AlHf₆SiC₄ (P6̄m2) (lattice fixed to that of Ti₆AlSiC₄) was studied in TPSS, where its DOS near EF (about ±0.4 eV) equals 0.259 states/eV per atom. Within DFT-PBE, WNbCN (P3m1) (ε_biax = -1.2% in the (0001) plane) is found to have a DOS near EF (about ±0.4 eV) of 0.403 states/eV per atom, a strain-induced change in total energy of 6.923 meV atom⁻¹ and an average in-plane stress (tensile positive) of -8.582 GPa. Within SCAN, orthorhombic osmium diboride is found to have a DOS near EF (about ±0.4 eV) of 0.189 states/eV per atom. Co₇Mo₃Nb₂W (R3m) was studied in DFT (r2SCAN), where its DOS near EF (about ±0.4 eV) equals 1.014 states/eV per atom, its spin polarization P close to the Fermi level equals -23.92 % and its highest spin moment of any atom equals 1.905 μ_B. Nb₂TaC₃ (C2/m) (C2/m site ordering, fraction of unlike pairs = 44%) was studied in DFT-PBE, where its DOS near EF (about ±0.4 eV) equals 0.440 states/eV per atom. ReMo₃S₈ (Pmm2) (-1.5% strain applied along the [100] axis) was studied in optB88-vdW, where its DOS near EF (about ±0.4 eV) equals 0.228 states/eV per atom. iron(II) selenide (Cmme) (at 1 GPa) was studied in DFT (LDA), where its DOS near EF (about ±0.4 eV) equals 0.602 states/eV per atom and its highest spin moment of any atom equals 1.570 μ_B. Within r2SCAN+rVV10, Re₂KS₆ (Fd3̄m) is found to have a DOS near EF (about ±0.4 eV) of 0.853 states/eV per atom. Within DFT-PBE, Pt₈GeSi₇ (Cm) is found to have a DOS near EF (about ±0.4 eV) of 0.248 states/eV per atom. Within DFT-PBE, AlTi₂S₄ (Fd3̄m) (at 9 GPa) is found to have a DOS near EF (about ±0.4 eV) of 0.631 states/eV per atom. Within rev-vdW-DF2, SnMoSe4 (P-3m1) is found to have a DOS near EF (about ±0.4 eV) of 0.277 states/eV per atom. Within DFT-PBEsol, NbTa₂N₃ (P6̄2m) (+2% strain applied along the [0001] axis) is found to have a DOS near EF (about ±0.4 eV) of 0.115 states/eV per atom, a strain-induced change in total energy of 8.169 meV atom⁻¹ and a σ_uniaxial (tensile > 0) of 11.54 GPa.